First-principles data

Crystal; Symmetry; Method; L* value; a* coordinate in CIELAB color space; CIELAB b*; Chroma C*
strontium scandium palladium antimonide Sr2ScPd3Sb4; P-4m2; r2SCAN; 68; -4; -2; 4
ScNiB4; I4/mmm; r2SCAN; 75; 1; 4; 4
yttrium sulfide Y3S4; C2/m; r2SCAN; 36; 1; -13; 13
Ca2Pd3Bi4; I4/mmm; r²SCAN+rVV10; 76; 8; 12; 14